trigonal Cr2S3: calculated and measured properties

Curie-Weiss temperature. Calculations give -86 K with r2SCAN meta-GGA. Measurements give -525 K (trigonal, fitted over 210-1100 K).

Density. Calculations give 3.93 g/cm³ with r2SCAN+rVV10 and 3.85 g/cm³ with r2SCAN meta-GGA. Experiment gives 3.87 g/cm³ (hexagonal).